Simulation summary

## W2IrPt [Pmmm]
WC results
remark: doubtful: it includes the strain energy of another functional's geometry
energy relative to the Pmm2 structure: 40.54 meV/atom